Simulation summary

When a HfFe(111) slab [#63] is calculated with r2SCAN, the E<sub>surf</sub> is 1.99 J m-2.

When MnIn2GaO6 [P-6m2] is calculated with r2SCAN+U, the ρ is 6.47 g/cc and the decomposition energy (negative if stable) is 7 meV per atom.